At the r2SCAN+rVV10 level, a-SiB₀.₁₀₉N₁.₀₆₅ (mass density 2.811 g cm⁻³) (remark: a learned potential made the glass) shows a high-frequency dielectric constant of 5.78 and an εs of 10.5.